According to PBEsol ΔSCF on r²SCAN+rVV10 geometries, a Cl atom (bonded to Ta, and to W of the surface; one of 2 alike) of intact adsorbed TaCl5 on bare W(110) (coverage 0.88 per nm²) (remark: its lab check passed, but had no case like this; partly dissociated, with a bond stretched by over 18%; at best metastable, as a reacted form is lower) has a core-level Cl 2p3/2 binding energy (from the Fermi level, calibrated to one measured line) of 199.27 eV.
At the PBEsol ΔSCF on r²SCAN+rVV10 geometries level, a Cl atom (in a molecule with no bond to the surface; bonded to Hf; one of 2 alike) of intact adsorbed HfCp2Cl2 on β-Si3N4(0001) (6.0 NH2/nm², 6.0 NH/nm²) (at a coverage of 0.67/nm²) (remark: its lab check passed, but had no case like this) shows a core-level Cl 2p3/2 binding energy (from the vacuum level of the adsorbate-free surface, calibrated to one measured line) of 203.18 eV.